compound & space group & system & method & remark & isotropic hyperfine parameter a for ⁴⁷Ti [MHz] & dipolar hyperfine constant T for ⁴⁷Ti (A∥ = a_iso + 2T) [MHz] \\
\hline
rutile TiO2 & P42/mnm & Pt on Ti's site, charge +2, spin 1, about C1 symmetry, nucleus: Ti with 6 O at 1.81 to 2.14 Å, 2.14 Å from the atom with the most spin, mean of 2 alike & HSE06 & hardly checked against measurements for such a metal & 1.25 & -0.10 \\